DFT results

hybrid DFT (HSE06) run on LiGaSe2 (LGSe), (11-20)-oriented slab, film thickness ~8 Å, plane indexed on the ordered lattice, Te replacing the outermost Se atoms finished: calculated band gap = 2.1 eV
DFT-LDA run on Ta4InTe4Se4 (space group F-43m) (remark: doubtful) finished: near-Fermi-level density of states (DOS, window half-width ≈ 0.4 eV) = 0.428 states/eV per atom
DFT (r2SCAN) run on BiSbMnFeO6 (space group R3) finished: maximum atom-resolved spin moment = 3.749 μB
DFT (PBEsol) run on Ga2AlN3 (space group Cmc21), Pb substituting for Al, 1 in 4 finished: unit-cell parameter a = 3.212 Å, lattice constant b = 16.72 Å, unit-cell parameter c = 5.228 Å, mean distance between the dopant and its 4 nearest neighbours = 2.219 Å, lattice volume change on a per-atom basis = 5.786 %
DFT (PBEsol) run on TlVO3 (thallium metavanadate) (space group R-3, rhombohedral) finished: CBM effective mass = 4.01 m₀
revPBE run on bcc tungsten, (110) surface, 11.3 Å thin film finished: near-Fermi-level density of states (DOS, window half-width ≈ 0.2 eV) = 0.682 states/eV per atom
DFT (PBE) run on PdFe (space group R-3m, rhombohedral), (11-20) surface, 8.1 Å thin film finished: work function φ = 4.4 eV
hybrid DFT (HSE06) run on PbBr2, sheet finished: ionization potential = 7.7 eV